Computed values

| compound | system | method | remark | result |
|---|---|---|---|---|
| an O vacancy with added S near the interface of amorphous HfO2 on amorphous InGa3Zn2O8 | 0.2 Å into the amorphous HfO2 from interface 1 | HISS | one site in one model; the glass itself may hold the carrier; includes a wider rearrangement of the stack; the same calculation in HSE06 missed its lab check | transition level above valence band of amorphous InGa3Zn2O8 (+4/0) 3.26 eV |
| near-interfacial V_O in an amorphous Al$_{2}$O$_{3}$/InGa$_{3}$Zn$_{2}$O$_{8}$ bilayer, both layers amorphous | interface 1, depth 1.2 Å into a-Al$_{2}$O$_{3}$, CN(Al) = 2, CN(Ga) = 1 | TASK | one site in one model; a nearby site is lower; a lower state of another sort isn't counted; includes a wider rearrangement of the stack; not converged with the cell's size; a lower structure may be missing; the same calculation in HSE06 missed its lab check | transition level above valence band of amorphous InGa3Zn2O8 (+2/0) 2.36 eV |